When LuVO3 (space group Pnma) is calculated with OFR2, the density of states within about 0.4 eV of the Fermi level is 0.382 states/eV per atom, the spin polarisation near the Fermi level is 99.95 % and the largest spin moment on one atom is 1.806 μB. Experimentally, it has an ordered moment of 1.18 μB (distorted perovskite, for V, 4.2 K, neutron diffraction).
We ran DFT (PBEsol) on a neutral vacant Zr site (5-fold site) in Zr₂Sb (space group I4/mmm) (30-atom supercell) and found that its density of states within about 0.4 eV of the Fermi level is 0.708 states/eV per atom.
We ran DFT (PBEsol) on Fe₉NbTa₂ (space group R3̄m) and found that its density of states within about 0.4 eV of the Fermi level is 1.216 states/eV per atom, its spin polarisation near the Fermi level is -9.27 % and its largest spin moment on one atom is 1.542 μB.
When CuAu₉ (space group P2/m) is calculated with r2SCAN meta-GGA, the density of states within about 0.4 eV of the Fermi level is 0.259 states/eV per atom.
When Al₈Mo₂Ti (space group Cm) is calculated with r2SCAN+SOC, the density of states within about 0.4 eV of the Fermi level is 0.406 states/eV per atom.
We ran DFT (PBEsol) on ZnCu₆Au₅ (space group Immm) and found that its density of states within about 0.4 eV of the Fermi level is 0.298 states/eV per atom.
When SnSeTe (space group Pnma) is calculated with DFT-LDA, the density of states within about 0.4 eV of the Fermi level is 0.284 states/eV per atom.
We ran r2SCAN meta-GGA on a neutral N interstitial in ZrWN (space group P4/nmm) (24-atom cell) and found that its density of states within about 0.4 eV of the Fermi level is 0.653 states/eV per atom.
When a neutral Ta-on-Nb antisite in NbTaSi₃C₅ (space group P3m1) (40-atom supercell) is calculated with r2SCAN meta-GGA, the density of states within about 0.4 eV of the Fermi level is 0.299 states/eV per atom.
We ran r2SCAN meta-GGA on a neutral vacant Y site (site 1 of 2) in AlAgY (space group P6̄m2) (36-atom supercell) (remark: doubtful: a label or description may not fit the structure that was computed) and found that its density of states within about 0.4 eV of the Fermi level is 0.524 states/eV per atom.
We ran LDA (VWN) on SrGa6 (space group P4/mmm) and found that its density of states within about 0.4 eV of the Fermi level is 0.314 states/eV per atom.
When a Cd dopant on an In site in InCu₂Ni (space group P4/mmm) (1 in every 8 substituted) is calculated with optB88-vdW, the density of states within about 0.4 eV of the Fermi level is 0.437 states/eV per atom.